Computed values

transition-state theory on optB88-vdW//r2SCAN+rVV10 predicts that MoO2Cl2 adsorbed on a full inhibitor layer of tris(dimethylamino)(methyl)silane (bound by SiMe(NMe2)3 + H* → SiC5H15N2* + C2H7N; 1.4 per nm²), less one molecule per cell, on a-SiO₂ slab with 4.1 surface OH per nm² (cell footprint 1.45 nm², gas pressure set to 10 Pa) (remark: not checked against measurements; one patch of a glass that a learned potential made; the slab has a lower form; with estimated vibrations) has a log10 of the equilibrium fractional coverage by the intact molecule at 400 °C, ignoring reactions of -7.4.

transition-state theory on r2SCAN+rVV10 gives (1-ethyl-1,4-cyclohexadiene)(ethylbenzene)ruthenium adsorbed on a full inhibitor layer of trimethoxy(propyl)silane (bound by Si(nPr)(OMe)3 → SiC6H15O3* + ½ H2; 1.9 per nm²), less one molecule per cell, on bare ruthenium(0001) (cell footprint 1.57 nm², gas pressure set to 10 Pa) (remark: not checked against measurements; with estimated vibrations) a log10 of the equilibrium fractional coverage by the intact molecule at 250 °C, ignoring reactions of 0.0.

transition-state theory on HSE06-D3(BJ)//r2SCAN+rVV10 predicts that RuO4 adsorbed on β-Si3N4(0001) with 6.0 OH and 6.0 NH per nm² (1.50 nm² cell, gas at 10 Pa) (remark: not checked against measurements; the slab has a lower form) has a log10 of the equilibrium fractional coverage by the intact molecule at 250 °C, ignoring reactions of -7.4.

transition-state theory on rev-vdW-DF2//r2SCAN+rVV10 predicts that bis(diethylamino)silane adsorbed on a full inhibitor layer of aniline (bound by aniline → C6H6N* + ½ H2; 2.0 per nm²) on bare W(110) (1.48 nm² cell, gas at 10 Pa) (remark: not checked against measurements; with estimated vibrations) has a log10 of the equilibrium fractional coverage by the intact molecule at 250 °C, ignoring reactions of 0.0.